{"compound": "pristine GaAs (110) facet", "system": "surface Ga atom (bonded to 3 As, and to N of the adsorbate; 0.2 Å below the adsorbate-free surface's top heavy atom) beside intact adsorbed Ta(NMe2)5, at a coverage of 0.74/nm²", "method": "r2SCAN on r2SCAN+rVV10 geometries", "Bader charge of Ga (ground state) [e]": 0.90, "Bader charge of Ga (with the core hole, counting its charge) [e]": 0.88}
{"compound": "alpha-GaN", "system": "Be-on-Ga substitution neighboring a N-site vacancy, defect charge of +2", "method": "r2SCAN", "Bader charge of Ga (mean over 2 atoms 3.8 Å from the defect's centre) [e]": 1.61, "Bader charge of N (mean over 2 atoms 4.2 Å from the defect's centre) [e]": -1.59}